Calculated properties

[HSE06 on r2SCAN geometries] InGaZnO₄ with an amorphous structure, O atom (bonded to 1 In and 2 Ga; 3.19 Å from the defect) at interstitial H (charge +1; as a hydroxyl; nearest metals Ga at 2.4 Å, Ga at 2.6 Å, In at 2.7 Å, In at 2.8 Å and In at 2.8 Å) (remark: such values missed their lab check; a learned potential made the glass; the sign means little, as η is near 1): nuclear quadrupole coupling constant C_Q of ¹⁷O = -4.15 MHz